Computed values

[r²SCAN] Cd4Se3Te(11-20) surface [R3m], 6.6 Å film: electron affinity = 3.9 eV
[GGA-PBEsol] Pt5Rh6Ta [Cmmm], substitutional Au on the Pt site (Au_Pt) (site 2 of 3), 1 in 15: density of states within about 0.4 eV of the Fermi energy = 1.139 states/eV per atom